When tetragonal NbZr2ScO [P4/mmm, No. 123] is calculated with r2SCAN meta-GGA, the mean interband ε″ (800–2500 nm) is 39. We ran r2SCAN meta-GGA on orthorhombic GaPdHf2 [Amm2, No. 38] and found that its worst-axis ρ_0λ is 21.9 ×10⁻¹⁶ Ω m². When triclinic lithium pyrophosphate [P-1, No. 2] is calculated with r2SCAN meta-GGA, the elastic modulus c24 is -5.8 GPa, the elastic modulus c25 is -0.9 GPa, the elastic modulus c26 is -3.7 GPa, the elastic modulus c34 is -12.6 GPa, the elastic modulus c35 is -2.5 GPa and the elastic modulus c36 is 4.8 GPa. We ran r2SCAN meta-GGA on tetragonal Ir3NiLa2Si4 [P-4m2, No. 115] and found that its magnitude of m_s(Ni) with SOC is 0.35 Bohr magnetons. When Ag2Mg(SeO3)2 [C2/m] is calculated with r2SCAN meta-GGA, the Ag 4d orbital occupancy per atom is 9.9, the VBM-referenced center of mass of the occupied Ag 4d partial DOS is -1.98 eV, the Se 4p orbital occupancy per atom is 2.2, the VBM-referenced center of mass of the occupied Se 4p partial DOS is -5.41 eV, the O 2p orbital occupancy per atom is 5.0 and the VBM-referenced center of mass of the occupied O 2p partial DOS is -3.23 eV. We ran r2SCAN meta-GGA on Ba2Pt4InSn [P-3m1] and found that its volume per atom is 25.9 Å3/atom. When BaNiSc2S4 [Cmcm] is calculated with r2SCAN meta-GGA, the m*_DOS (electrons) is 2.1 m_0, the N_c at room temperature is 7.8e+19 cm^-3, the CB1–CB2 separation is 0.00 eV, the m_h is 0.99 m_0, the hole density-of-states effective mass is 1.1 m_0 and the effective density of states at the valence band edge at room temperature is 2.8e+19 cm^-3. When hexagonal Ga3CuY3Ge2 [P-62m, No. 189] is calculated with r2SCAN meta-GGA, the Y 4d orbital occupancy per atom is 2.2, the occupied Y 4d band centre relative to E_F is -2.68 eV, the Cu 3d orbital occupancy per atom is 9.7, the occupied Cu 3d band centre relative to E_F is -3.74 eV, the Ga 4s orbital occupancy per atom is 1.1 and the occupied Ga 4s band centre relative to E_F is -6.61 eV. When orthorhombic Y3AsTe2 [Immm, No. 71] is calculated with r2SCAN+rVV10, the arsenic electric field gradient (V_zz) is 5.91 ×10²¹ V/m², the As quadrupolar asymmetry parameter η_Q is 0.13, the magnitude of C_Q(As) is 44.4 MHz, the highest-frequency As NQR line is 22.3 MHz, the tellurium electric field gradient (V_zz) is -4.69 ×10²¹ V/m² and the Te quadrupolar asymmetry parameter η_Q is 0.95. We ran HSE06 hybrid DFT on monoclinic SnCrRbO4 [Pm, No. 6] and found that its calculated minimum direct energy gap is 4.30 eV and its calculated SOC-corrected band gap is 4.18 eV. We ran r2SCAN meta-GGA on monoclinic Sn2GaMg8 [C2/m, No. 12] and found that its gallium electric field gradient (V_zz) is -2.64 ×10²¹ V/m², its Ga quadrupolar asymmetry parameter η_Q is 0.86, its magnitude of C_Q(Ga) is 10.9 MHz, its highest-frequency Ga NQR line is 6.09 MHz, its tin electric field gradient (V_zz) is 2.94 ×10²¹ V/m² and its Sn quadrupolar asymmetry parameter η_Q is 0.41. We ran HSE06 hybrid DFT on cubic IrRuP [F-43m, No. 216] and found that its calculated energy gap is 0.00 eV. We ran r2SCAN meta-GGA on the 119Sn Mössbauer spectrum of La4Ir2Sn [Cmcm] and found that its Sn Mössbauer shift δ (w.r.t. CaSnO3 or SnO2) is 2.00 mm/s, its QS(Sn) is 0.92 mm/s, its tin electric field gradient (V_zz) is -10.8 ×10²¹ V/m² and its Sn quadrupolar asymmetry parameter η_Q is 0.41. When hexagonal InHf4C2As [P-6m2, No. 187] is calculated with r2SCAN meta-GGA (remark: metallic, and in good metals electrons carry most of the heat), the electronic contribution to the thermal conductivity at room temperature (Wiedemann–Franz law) is 34 W m-1 K-1, the bulk-to-shear modulus ratio is 1.51, the P-wave velocity V_P is 5.00 km/s, the v_t is 2.96 km/s, the average sound velocity is 3.28 km/s, the Debye temperature is 382 K and the κ_L,min is 0.93 W m-1 K-1. We ran r2SCAN+U on Mn2O3F [C2] and found that its distance between the nearest manganese and oxygen atoms is 1.85 Å and its distance between the nearest manganese and fluorine atoms is 1.95 Å. We ran r2SCAN meta-GGA on orthorhombic ZnCuIrMg [Pmmm, No. 47] and found that its average Mg Bader charge is 1.61 e, its average Ir Bader charge is -1.42 e, its average Cu Bader charge is -0.30 e and its average Zn Bader charge is 0.11 e. When tetragonal GaPtRhSc [I-4m2, No. 119] is calculated with r2SCAN meta-GGA, the σ_abs/V for a small spherical nanoparticle in water at λ = 400–700 nm is 17 μm²/μm³ and the σ_abs/V for a small spherical nanoparticle in water at λ = 700–1350 nm is 3.9 μm²/μm³. When cubic GaFe7N2 [Fm-3m, No. 225] is calculated with r2SCAN meta-GGA, the real part of the dielectric constant at a wavelength of 633 nm is 2.5 and the Im(ε) at 633 nm is 15. When ScGa2Cl5 [C2/c] is calculated with HSE06 hybrid DFT, the calculated minimum direct energy gap is 3.34 eV and the calculated SOC-corrected band gap is 3.30 eV. We ran r2SCAN meta-GGA on tetragonal Fe2MgP2 [I4/mmm, No. 139] and found that its volume per atom is 12.9 Å3/atom. We ran r2SCAN+rVV10 shifted to the HSE06 gap on K3Na3MgCl8 [R-3m] and found that its photon energy at which the direct absorption coefficient reaches 1 μm⁻¹ is 6.50 eV, its calculated onset–gap separation (E_onset − E_gap) is 0.02 eV, its photon energy at which the direct absorption coefficient reaches 10 μm⁻¹ is 7.31 eV, its direct-transition absorption coefficient α(589 nm) is 0.00 per μm and its ideal solar cell efficiency for a 0.5 μm thick absorber with direct absorption only is 0.0 %. We ran r2SCAN meta-GGA on tetragonal CuCaSrO2Cl2 [I4mm, No. 107] and found that its net spin moment is 0.00 μB per atom. We ran r2SCAN meta-GGA on Mg3BiN [Pm-3m] and found that its band-gap shift per unit pressure is 30.3 meV/GPa, its calculated bandgap volume deformation potential α_V is -2.45 eV and its incompressibility K is 80.8 GPa. When tetragonal Zn2Rh5Nb [I4/mmm, No. 139] is calculated with r2SCAN meta-GGA, the ω_p is 3.94 eV, the rms band velocity at the Fermi level is 3.89 ×10⁵ m/s, the λ × ρ_0 is 13.6 ×10⁻¹⁶ Ω m², the lowest Drude plasma frequency is 3.65 eV, the ω_p,max is 4.08 eV and the resistivity–mean free path product along the best axis is 13.3 ×10⁻¹⁶ Ω m². When monoclinic Bi3LaSe6 [P2_1/m, No. 11] is calculated with r2SCAN+rVV10, the average La Bader charge is 1.84 e, the average Bi Bader charge is 1.16 e and the average Se Bader charge is -0.89 e. When Zr4Rh3Pt [Pm] is calculated with r2SCAN meta-GGA, the Zr 4d orbital occupancy per atom is 2.9, the occupied Zr 4d band centre relative to E_F is -2.67 eV, the Rh 4d orbital occupancy per atom is 8.3, the occupied Rh 4d band centre relative to E_F is -2.99 eV, the Pt 5d orbital occupancy per atom is 8.9 and the occupied Pt 5d band centre relative to E_F is -4.27 eV. When trigonal holmium trihydride [P-3c1, No. 165] is calculated with r2SCAN meta-GGA, the formation energy from the elements is -0.73 eV atom⁻¹. We ran r2SCAN meta-GGA on hexagonal RuMg2Si [P6_3/mmc, No. 194] and found that its formation energy from the elements is -0.34 eV atom⁻¹. We ran r2SCAN+rVV10 on monoclinic La4AsTe2S [P2/m, No. 10] and found that its shear modulus is 36.9 GPa, its Young's modulus is 93.7 GPa, its Poisson's ratio σ is 0.27, its ρ_calc is 6.26 g/cm³, its incompressibility K is 67.9 GPa and its universal elastic anisotropy index is 1.9. When tetragonal InMoSc2C [P4/mmm, No. 123] is calculated with r2SCAN meta-GGA, the unscreened intraband plasma energy is 2.97 eV, the lowest bare plasma energy over all polarisations is 2.36 eV, the lowest plasmon frequency is 9.01 eV, the −Re(ε)/Im(ε) at a wavelength of 633 nm is 0.09, the solar absorptance at zero transmittance is 48 % and the luminous transmittance T_lum for a 10 nm thin film is 28 %. When monoclinic AgIrSr5 [C2/c, No. 15] is calculated with r2SCAN meta-GGA, the silver electric field gradient (V_zz) is 2.82 ×10²¹ V/m² and the Ag quadrupolar asymmetry parameter η_Q is 0.88. We ran r2SCAN meta-GGA on tetragonal YLaSi [I4/mmm, No. 139] and found that its silicon electric field gradient (V_zz) is -0.85 ×10²¹ V/m² and its Si quadrupolar asymmetry parameter η_Q is 0.00.